crystal	system	theory	remark	principal ¹⁷⁵Lu hyperfine coupling smallest in magnitude [MHz]	principal ¹⁷⁵Lu hyperfine value (middle in size) [MHz]	principal ¹⁷⁵Lu hyperfine value (largest in size) [MHz]
monoclinic HfO2	Ti(Hf)-Lu(Hf) pair, charge 0, spin 1/2, about C1 symmetry, nucleus: Lu with 7 O at 2.14 to 2.33 Å, part of the defect, 3.91 Å from the atom with the most spin	HSE06	the isotropic part lacks core polarization	-3.34	-3.85	-3.87